DFT results

dielectric-dependent r²SCAN hybrid on r²SCAN geometries predicts that He interstitial at the 30° Shockley partial dislocation in silicon (Si) [Fd-3m] (Burgers vector 1/6⟨112⟩, line along ⟨110⟩, glide plane (111), core structure: glide set, with its core atoms paired along the line, one defect per 15.4 Å of line) (remark: the same calculation in r2SCAN missed its lab check) has a segregation energy to the dislocation for charge state 0, sign chosen so that positive means attraction of 0.71 eV.